HfZr2B6 (space group P6/mmm), Ta_{Zr} center, substituted fraction x = 1/12 by r2SCAN → energy of substitution 1.0 eV
Zr2NiGe2 (space group C2/m), Co_{Ni} center, substituted fraction x = 1/6 by PBEsol → energy of substitution 0.2 eV
orthorhombic silicon(IV) sulfide, Cu_{Si} center, substituted fraction x = 1/12 by MACE-MPA-0 (machine-learned potential) (remark: doubtful: it includes the strain energy of another functional's geometry) → energy of substitution 3.7 eV
MgZnAl4O8 (space group R3m), N substituting for O (next to 2 Al, 1 Mg and 1 Zn), 1 in 16 by HSE06 (remark: doubtful: it includes the strain energy of another functional's geometry) → energy of substitution 5.7 eV
MgCd4S2Se3 (space group Cm), In_{Cd} center (site 2 of 4), substituted fraction x = 1/12 by optB88-vdW (remark: doubtful: it includes the strain energy of another functional's geometry) → energy of substitution 0.7 eV
Ruddlesden–Popper Ba3Sn2O7, Bi_{Sn} center, substituted fraction x = 1/4 by MACE-MPA-0 (machine-learned potential) → energy of substitution 2.1 eV
CuInSiTe4 (space group I-4), Co substituting for Cu, 1 in 5 by GAM (remark: doubtful: it includes the strain energy of another functional's geometry) → energy of substitution 1.1 eV
cubic strontium ferrate(IV), Ba_{Sr} center, substituted fraction x = 1/7 by r2SCAN → energy of substitution 0.5 eV
hexagonal tungsten silicide, Bi_{Si} center, substituted fraction x = 1/18 by r2SCAN → energy of substitution 5.3 eV
trilithium niobate (space group P2/c), Pb_{Li} center (site 2 of 3), substituted fraction x = 1/12 by PBEsol → energy of substitution 5.9 eV
CsC2N5 (space group C2/c), Al_{C} center (2-fold site), substituted fraction x = 1/8 by HSE06 (remark: doubtful: it includes the strain energy of another functional's geometry) → energy of substitution 2.3 eV
SrNi2Al9 (space group P6/mmm), Cu_{Ni} center, substituted fraction x = 1/12 by LDA (remark: doubtful: it includes the strain energy of another functional's geometry) → energy of substitution 1.6 eV
pyrite-type lead(IV) oxide (space group Pa-3), Ag_{Pb} center, substituted fraction x = 1/8 by mBEEF (remark: doubtful: it includes the strain energy of another functional's geometry) → energy of substitution 4.1 eV
InGa3As2Sb2 (space group C2), Ti substituting for In, 1 in 4 by r2SCAN+rVV10 (remark: doubtful: it includes the strain energy of another functional's geometry) → energy of substitution 0.5 eV
La2Pd3AuAs4 (space group C222), Zr_{La} center, substituted fraction x = 1/6 by PBEsol → energy of substitution 2.7 eV
Sr3GeO5 (space group I4/mcm), Ga_{Ge} center, substituted fraction x = 1/4 by HSE06 → energy of substitution 2.1 eV
RhBiSe (space group P213), Pt_{Rh} center, substituted fraction x = 1/8 by HSE06 (remark: doubtful: it includes the strain energy of another functional's geometry) → energy of substitution 0.6 eV
Rb4CdP2 (space group R-3m), Si_{P} center, substituted fraction x = 1/8 by PBEsol → energy of substitution 2.0 eV
RbVN2 (space group Fd-3m), C_{N} center, substituted fraction x = 1/16 by SOGGA (remark: doubtful: the cell's symmetry or starting geometry may have kept it from a lower structure) → energy of substitution 3.5 eV
Mg6ZnIn2 (space group P-62m), Al_{Mg} center (12-fold site), substituted fraction x = 1/18 by r2SCAN → energy of substitution 0.2 eV
cubic cuprous nitride, Sb_{Cu} center, substituted fraction x = 1/24 by PET-OMat-S (machine-learned potential) → energy of substitution 1.5 eV
SnGe9Si2 (space group Cm), Bi substituting for Ge (site 4 of 9), 1 in 27 by MS-PBEl (remark: doubtful: it includes the strain energy of another functional's geometry) → energy of substitution 1.4 eV
rutile-type iridium dioxide, Ru_{Ir} center, substituted fraction x = 1/8 by PBEsol → energy of substitution -0.8 eV
Ti3Pd5 (space group P4/mmm), Hf_{Pd} center (next to 9 Pd and 5 Ti), substituted fraction x = 1/20 by OFR2 (remark: doubtful: it includes the strain energy of another functional's geometry) → energy of substitution 1.7 eV
lanthanum orthotantalate (space group Cmc21), Pt_{Ta} center, substituted fraction x = 1/4 by optB88-vdW (remark: doubtful: it includes the strain energy of another functional's geometry) → energy of substitution 10.0 eV
LaPbO2Cl (space group P21/m), Zr_{La} center, substituted fraction x = 1/6 by r2SCAN → energy of substitution 2.3 eV
V6AlSn (space group Pm-3), Cd_{Al} center, substituted fraction x = 1/4 by PET-OMat-S (machine-learned potential) → energy of substitution 1.8 eV
PdNiGa (space group P4/nmm), Fe_{Pd} center, substituted fraction x = 1/8 by SCAN+rVV10 (remark: doubtful: it includes the strain energy of another functional's geometry) → energy of substitution 1.1 eV
Y4PdAg2Ga (space group R-3m), Cd_{Ga} center, substituted fraction x = 1/4 by HSE06 → energy of substitution 0.6 eV
Ca2LaTaO6 (space group R-3), Mo substituting for Ta, 1 in 7 by HSE06 → energy of substitution 4.3 eV
CaPt5Sb (space group P-1), In_{Sb} center, substituted fraction x = 1/6 by r2SCAN (remark: doubtful: it includes the strain energy of another functional's geometry) → energy of substitution 0.2 eV
scheelite-type zirconium orthogermanate, Pt_{Zr} center, substituted fraction x = 1/4 by r2SCAN+rVV10 → energy of substitution 11.8 eV